## tetragonal CuIr3 (P4/mmm)
DFT-PBEsol results
atomic volume: 13.5 Å^3/atom

## rhombohedral BeCd3S2Se2 (R3m)
PET-OMat-S (machine-learned potential) results
atomic volume: 24.8 Å^3/atom

## triclinic Hg2AgI5 (P1)
rev-vdW-DF2 results
atomic volume: 40.1 Å^3/atom

## orthorhombic SrCd2S3 (Immm)
DFT-HSE06 results
atomic volume: 22.6 Å^3/atom